Simulation summary

La2Cu2O5 (Pbam, No. 55), Nb on the La site, 1 in every 8 substituted by optB88-vdW -> density of states within about 0.4 eV of the Fermi energy 0.223 states/eV per atom
Ti8CuNi2Pt (I4/mmm, No. 139) by AM05 -> density of states within about 0.4 eV of the Fermi energy 0.827 states/eV per atom
Zr4NbC5 (I4/mmm, No. 139), W on the Zr site (site 2 of 2), 12.5% W substitution by hybrid DFT (HSE06) -> density of states within about 0.4 eV of the Fermi energy 0.218 states/eV per atom
Cr3Ru (P4/mmm), Cu substituting for Cr (13-fold site), 1 in 24 by DFT (r2SCAN) (remark: doubtful) -> density of states within about 0.4 eV of the Fermi energy 0.722 states/eV per atom, spin polarisation in the vicinity of the Fermi level 50.57 %, net spin magnetisation per cell 10.42 μ_B, largest local magnetic moment (spin contribution) 1.943 μ_B
Mo3IrPtAl3 (R3) by r²SCAN+SOC -> density of states within about 0.4 eV of the Fermi energy 0.761 states/eV per atom
LaMnIn5 (P4/mmm, No. 123), neutral vacancy on the In sublattice (11-fold site), supercell size: 28 atoms by DFT (LDA) -> density of states within about 0.4 eV of the Fermi energy 0.571 states/eV per atom, spin polarisation in the vicinity of the Fermi level -23.16 %, net spin magnetisation per cell 13.02 μ_B, largest local magnetic moment (spin contribution) 3.805 μ_B
SrPdZnGa (R3m), Hf substituting for Sr, 1 in 8 by hybrid DFT (HSE06) -> density of states within about 0.4 eV of the Fermi energy 0.359 states/eV per atom
InB4N4P (R3m) by hybrid DFT (HSE06) -> density of states within about 0.4 eV of the Fermi energy 0.100 states/eV per atom, G_VRH 126.3 GPa, Hill Young's modulus EH 321.4 GPa, single-crystal elastic constant C11 356.4 GPa, single-crystal elastic constant C12 147.7 GPa, single-crystal elastic constant C13 141.5 GPa
LaPt2PdSi2 (C2/m) by hybrid DFT (HSE06) -> density of states within about 0.4 eV of the Fermi energy 0.389 states/eV per atom
TiMoAlN (P63mc, No. 186), vanadium on the Mo site, 1 in every 8 substituted by mBEEF -> density of states within about 0.4 eV of the Fermi energy 0.562 states/eV per atom
La4Ni3Sb8 (Fmm2) by AM05 -> density of states within about 0.4 eV of the Fermi energy 0.586 states/eV per atom
Pd3Au2Al (Cmmm, No. 65), Zn on the Pd site (13-fold site), 8.33% Zn substitution by r²SCAN+SOC -> density of states within about 0.4 eV of the Fermi energy 0.289 states/eV per atom
Y2Ni4ZnAs3 (P-4m2, No. 115) by optB86b-vdW -> density of states within about 0.4 eV of the Fermi energy 0.559 states/eV per atom
Ti4Pd2Si3Ge (Amm2, No. 38) by DFT (PBEsol) -> density of states within about 0.4 eV of the Fermi energy 0.602 states/eV per atom, G_VRH 98.21 GPa, Hill Young's modulus EH 245.9 GPa, frequency of the highest optical mode at Γ in the computed cell 463.2 cm⁻¹, Ti2PdSi2–Ti2PdGe2 mixing energy (P4/mbm endmembers as reference) 2.070 meV per atom, Voigt-Reuss-Hill Poisson ratio ν_VRH 0.252
Ti2V10CrMo3 (Pmmm, No. 47) by DFT (r2SCAN) -> density of states within about 0.4 eV of the Fermi energy 1.386 states/eV per atom, TiV5Mo2–TiV5Cr2 mixing energy (I4/mmm endmembers as reference) 2.580 meV per atom
Al3C (R-3m, No. 166), Ga on the Al site (12-fold site), 1 in every 21 substituted by WC -> density of states within about 0.4 eV of the Fermi energy 0.241 states/eV per atom
AgAu3Sn (Cm, No. 8) by DFT (PBEsol) -> density of states within about 0.4 eV of the Fermi energy 0.294 states/eV per atom, G_VRH 21.02 GPa, Hill Young's modulus EH 59.80 GPa, Ag4Sn–Au4Sn mixing energy (I4/m endmembers as reference) -27.34 meV per atom, Voigt-Reuss-Hill Poisson ratio ν_VRH 0.423, polycrystalline P-wave velocity 3.226 km/s
Y4As3Te (Pmmm, No. 47), neutral vacancy on the Y sublattice (site 2 of 3), supercell size: 32 atoms by DFT (PBEsol) -> density of states within about 0.4 eV of the Fermi energy 0.197 states/eV per atom
Pt3Cu (Cmmm, No. 65), neutral vacancy on the Cu sublattice, supercell size: 32 atoms by DFT (r2SCAN) -> density of states within about 0.4 eV of the Fermi energy 0.917 states/eV per atom
HfZrPtTe6 (P3m1), neutral Te vacancy (site 3 of 6), 36-atom cell by MS0 (remark: doubtful: the average over energy may be far from the value at the Fermi level itself, and can even change the other way) -> density of states within about 0.4 eV of the Fermi energy 0.352 states/eV per atom
Pd5ZnBi (P4/mmm, No. 123), P on the Bi site, 1 in every 4 substituted by mBEEF -> density of states within about 0.4 eV of the Fermi energy 0.515 states/eV per atom
B1 scandium(III) nitride, Hf on the Sc site, 12.5% Hf substitution by DFT (r2SCAN) -> density of states within about 0.4 eV of the Fermi energy 0.102 states/eV per atom
Zr2Nb3Fe (R-3m) by HSE12s -> density of states within about 0.4 eV of the Fermi energy 0.646 states/eV per atom
LiSr2RuO6 (Fm-3m), neutral Li-on-Ru antisite, 40-atom cell by DFT (r2SCAN) -> density of states within about 0.4 eV of the Fermi energy 0.619 states/eV per atom